DFT results

Q: What does DFT-PBEsol give for a (11-20) slab of KLuF4 (potassium lutetium tetrafluoride) [R-3m, #166] (thickness t = 5.8 Å)?
A: The mean nearest-neighbour (NN) spacing is 2.193 Å, the geometric slab thickness excluding atomic radii is 5.666 Å and the separation of the closest pair of atoms is 2.055 Å.